Simulation summary

Crystal, Space group, Case, Theory, Remark, Misfit volume per Sb solute atom with respect to the pure host [Å3]
Cu, Fm-3m, "ordered Sb-for-Cu substitution (1 per 16 Cu sites), Cu15Sb, neutral, Im-3m symmetry", r²SCAN, good to about 1 Å³, 11.5